Simulation summary

Formula; Case; Theory; Remark; Result
polar Pca2₁ phase of Hf₀.₅Zr₀.₅O₂ with 6.25 cat.% Sn; (111) thin film under -2% biaxial strain, one quasirandom Hf₁₅Zr₁₅Sn₂O₆₄ supercell; DFT (PBEsol); not checked against measurements; calculated bandgap energy (counting any defect levels) 3.74 eV
(Be, Ge) co-doped layered hexagonal AlN with 8.33% Be and 8.33% Ge on the cation sites, layers held flat; zero external stress, random alloy modelled by one Al₄₀Be₄Ge₄N₄₈ SQS; DFT (PBEsol); the same calculation in HSE06 missed its lab check; calculated bandgap energy (counting any defect levels) 2.30 eV
HfO₂, tetragonal, S.G. P42/nmc, cation sites 3.12% Y and 3.12% P; zero external stress, random alloy modelled by one Hf₃₀YPO₆₄ SQS; DFT (PBEsol); not checked against measurements; calculated bandgap energy (counting any defect levels) 4.48 eV
antipolar orthorhombic (Pbca) HfO2 with Gd on 6.25% of the cation sites and compensating vacancies on 1.56% of the O sites; clamped to the polar phase's (001) plane at +3% biaxial strain, in its own lowest orientation, one quasi-random Hf30Gd2O63 cell; HSE06 on r2SCAN+rVV10 geometries; "not checked against measurements; 4f levels left out"; calculated bandgap energy (counting any defect levels) 5.49 eV
(Bi, F) co-doped rutile TiO₂ with 1 Bi replacing Ti and 1 F replacing O in 16 formula units; lowest-energy configuration found, zero stress, space group Fmm2; r2SCAN+rVV10; "not checked against measurements; the rutile cell can't hold a distortion that may lower it"; calculated bandgap energy 1.81 eV
antipolar orthorhombic (Pbca) ZrO2 with Sc on 12.5% of the cation sites and compensating vacancies on 3.12% of the O sites; clamped to the polar phase's (001) plane at 0% biaxial strain, in its own lowest orientation, one quasi-random Zr28Sc4O62 cell; HSE06 on r2SCAN+rVV10 geometries; not checked against measurements; calculated bandgap energy (counting any defect levels) 5.23 eV
rock-salt ZnO co-doped with 16.7 at.% Li and 16.7 at.% Y (cation basis); zero external stress, random alloy modelled by one Zn₃₂Li₈Y₈O₄₈ SQS; HSE06 on r2SCAN+rVV10 geometries; this method missed its lab check; calculated bandgap energy (counting any defect levels) 3.57 eV
superlattice built from repeated rutile TiO₂/SnO₂ (101) bilayers; P21/c symmetry, alternating blocks of 3 and 1 cation planes, mechanically free; DFT-LDA; "not checked against measurements; the rutile cell can't hold a distortion that may lower it"; calculated bandgap energy 1.99 eV
stack of two WSSe monolayers with opposing dipoles (S-W-Se/Se-W-S) in the AbA BcB arrangement; biaxially strained by -2%, stacking written from the bottom layer up, anion sites capitalized; HSE06 on r2SCAN+rVV10 geometries; not checked against measurements; calculated bandgap energy 2.05 eV
wz-ZnO with a cation-site Ca concentration of 8.33%; (0001)-oriented film at -2% biaxial strain, single Zn₄₄Ca₄O₄₈ special quasirandom structure, lowest unconstrained polarization-switching path found for 48 formula units; HSE06 on r2SCAN+rVV10 geometries; -; calculated bandgap energy (at the transition state) 2.73 eV
bilayer of boron phosphide on MoSSe (Se-Mo-S from the bottom) in AbA Bc stacking; sites labeled bottom to top, uppercase for anions and lowercase for cations, strained to the same lattice parameter; rev-vdW-DF2 with spin-orbit coupling; not checked against measurements; calculated bandgap energy 0.83 eV
Ca-substituted m-phase Hf₀.₂₅Zr₀.₇₅O₂ (P21/c) with a Ca cation fraction of 6.25% and a compensating O-vacancy fraction of 3.12%; zero external stress, random alloy modelled by one Zr₂₃Hf₇Ca₂O₆₂ SQS; HSE06 on r2SCAN+rVV10 geometries; not checked against measurements; calculated bandgap energy (counting any defect levels) 5.20 eV
tetragonal (P42/nmc) Hf0.5Zr0.5O2 with Sr on 3.12% of the cation sites and W on 3.12% of the cation sites; stress-free, one quasi-random Hf15Zr15SrWO64 cell; HSE06 hybrid DFT; "not checked against measurements; the tetragonal cell is distorted, and is tetragonal only on average"; calculated bandgap energy (counting any defect levels) 4.51 eV
single-layer SnS₂ stacked on polar single-layer In₂Te₃ with the α-In₂Se₃ structure; 2×2 on √3×√3 R30°, polar layer lattice-matched by strain and polarized away from SnS₂, contact on its octahedral side; HSE06 on r2SCAN+rVV10 geometries; not checked against measurements; calculated bandgap energy 0.79 eV
Pca2₁ ZrO₂ with 6.25% Al on cation sites and 3.12% H on anion sites; stress-free, one Zr₃₀Al₂O₆₂H₂ SQS, homogeneous ferroelectric reversal along the tetragonal-mediated path; HSE06 on r2SCAN+rVV10 geometries; -; calculated bandgap energy (at the transition state) 5.41 eV
an NbOI2-type monolayer of NbOI2; at -1% biaxial strain, relaxed from a polar start; r2SCAN+rVV10; not checked against measurements; calculated bandgap energy 1.05 eV
Ho-substituted m-phase ZrO₂ (P21/c) with a Ho cation fraction of 18.8% and a compensating O-vacancy fraction of 4.69%; zero external stress, random alloy modelled by one Zr₂₆Ho₆O₆₁ SQS; HSE06 hybrid DFT; "not checked against measurements; 4f levels left out"; calculated bandgap energy (counting any defect levels) 5.21 eV
rock salt-type ZnO:Mn (33.3% of cations); zero external stress, random alloy modelled by one Zn₃₂Mn₁₆O₄₈ SQS; r2SCAN meta-GGA; "the same calculation in HSE06 missed its lab check; a structure has almost no gap, so the k-mesh may be too coarse"; calculated bandgap energy (counting any defect levels) 0.00 eV
rock salt-type Zn₀.₆₇Mg₀.₃₃O:Sr (4.17% of cations); zero external stress, random alloy modelled by one Zn₃₀Mg₁₆Sr₂O₄₈ SQS; HSE06 on r2SCAN+rVV10 geometries; this method missed its lab check; calculated bandgap energy (counting any defect levels) 3.47 eV
bilayer of GaSe-type GaInS2 (S-In-Ga-S from the bottom) on SnS2 in AbC BaaB stacking; sites labeled bottom to top, uppercase for anions and lowercase for cations, strained to the same lattice parameter; r2SCAN+rVV10; not checked against measurements; calculated bandgap energy 1.51 eV
wurtzite GaN with Zn on 25% of the cation sites and W on 8.33% of the cation sites; stress-free, one quasi-random Ga32Zn12W4N48 cell; DFT (PBEsol); the same calculation in HSE06 missed its lab check; calculated bandgap energy (counting any defect levels) 0.23 eV
tetragonal (P42/nmc) Hf0.75Zr0.25O2 with Ca on 6.25% of the cation sites and compensating vacancies on 3.12% of the O sites; stress-free, one quasi-random Hf23Zr7Ca2O62 cell; r2SCAN+rVV10; "not checked against measurements; the tetragonal cell is distorted, and is tetragonal only on average"; calculated bandgap energy (counting any defect levels) 4.52 eV
perovskite SrTiO₃/SrZrO₃ (110) superlattice; alternating 3 and 1 cation planes, zero stress, space group P21; DFT-LDA; not checked against measurements; calculated bandgap energy 2.33 eV
wurtzite Al0.67Sc0.33N with Ca on 2.08% of the cation sites and Ti on 2.08% of the cation sites; stress-free, one quasi-random Al30Sc16TiCaN48 cell; HSE06 on r2SCAN+rVV10 geometries; this method missed its lab check; calculated bandgap energy (counting any defect levels) 4.28 eV